r2SCAN gives Cs3Br2Cl3 [P4/mmm] a total magnetic moment per atom of 0.00 μB per atom.